Calculated properties

## Sc$_{3}$Hf$_{3}$FeGa$_{2}$ (space group No. 189)
PBE results
K$_{0}$: 88 GPa

## CsPdF$_{5}$ (space group No. 1), NM calculation
r2SCAN+rVV10 results
K$_{0}$: 25 GPa

## CrWO$_{3}$F$_{3}$ (space group No. 146)
r2SCAN+U results
K$_{0}$: 33 GPa

## α-TiNBr (space group No. 59)
r2SCAN+rVV10 results
K$_{0}$: 49 GPa

## Tl$_{5}$YS$_{4}$ (space group No. 10)
r2SCAN+rVV10 results
K$_{0}$: 32 GPa

## SrB$_{2}$O$_{4}$ (space group No. 5)
r2SCAN+rVV10 results
K$_{0}$: 77 GPa

## NeTl2Ca3O4 (space group R-3m)
r2SCAN+rVV10 results
K$_{0}$: 32 GPa

## EuPtBi (space group No. 194)
r2SCAN results
K$_{0}$: 61 GPa

## Gd6Ag2Au (space group P-62m)
r2SCAN results
K$_{0}$: 54 GPa

## CsVTeO$_{6}$ (space group No. 74)
r2SCAN results
K$_{0}$: 137 GPa

## Y$_{3}$CdN (space group No. 221)
r2SCAN results
K$_{0}$: 86 GPa

## U$_{2}$Sc (space group No. 191)
r2SCAN results
K$_{0}$: 65 GPa

## HfTaRh$_{4}$B$_{4}$ (space group No. 1)
r2SCAN results
K$_{0}$: 264 GPa

## Fe2NiGa (space group F-43m)
r2SCAN results
K$_{0}$: 178 GPa

## RbVCl$_{3}$ (space group No. 221)
r2SCAN+U results
K$_{0}$: 37 GPa

## ZnMoTeO$_{6}$ (space group No. 18)
r2SCAN+rVV10 results
K$_{0}$: 71 GPa

## Li2SrNb2O7 (space group I4/mmm)
r2SCAN results
K$_{0}$: 115 GPa

## LiIrCdH$_{6}$ (space group No. 216)
r2SCAN results
K$_{0}$: 66 GPa

## Sc2TiNi2Si3 (space group Cmcm)
PBE results
K$_{0}$: 132 GPa

## Ti$_{5}$Nb$_{4}$Ga (space group No. 166)
PBE results
K$_{0}$: 133 GPa

## BaRh$_{2}$B$_{2}$C (space group No. 139)
PBE results
K$_{0}$: 149 GPa

## ScAlB2O6 (space group C2/c)
r2SCAN results
K$_{0}$: 232 GPa

## CaFe$_{2}$P$_{2}$ (space group No. 139), NM calculation
r2SCAN results
K$_{0}$: 99 GPa

## LiNbO3-type LiUO$_{3}$
r2SCAN+U results
K$_{0}$: 92 GPa